Computed values

We ran HSE06 hybrid DFT on a pair made of a substitutional indium impurity at the hafnium site and a substitutional silicon impurity at the hafnium site (In_Hf–Si_Hf) in monoclinic HfO2 (P21/c) (charge 0, spin 1/2, about C1 symmetry, nucleus: Hf with 7 O at 2.03 to 2.25 Å, 2.22 Å from the atom with the most spin) (remark: a lower, rearranged state exists; the isotropic part lacks core polarization) and found that its ¹⁷⁷Hf HFC principal value A_ii (lowest in magnitude) is -20.5 MHz, its intermediate-magnitude principal value of the ¹⁷⁷Hf hyperfine tensor is -21.9 MHz and its ¹⁷⁷Hf HFC principal value A_ii (greatest in magnitude) is -23.2 MHz.